Simulation summary

Within r2SCAN+rVV10, orthorhombic VAu₂Sb [No. 59] is found to have a formation energy from the elements of -0.14 eV/atom.

Within r2SCAN+U, monoclinic Ti₂Zn₂O₅ [No. 12] is found to have a formation energy from the elements of -2.49 eV/atom.

monoclinic CaAlO₅As [No. 15] was studied in derived from diffusion Monte Carlo on cohesion (with LDA's fixed nodes) and from the RPA on formation and cohesion (on r2SCAN's orbitals), where its RPA underestimation of the cohesive energy equals 0.26 eV/atom.

rhombohedral CoO₂H [No. 160] (no spin) was studied in r2SCAN+U, where its modulus of rigidity equals 67.8 GPa and its elastic modulus equals 177 GPa.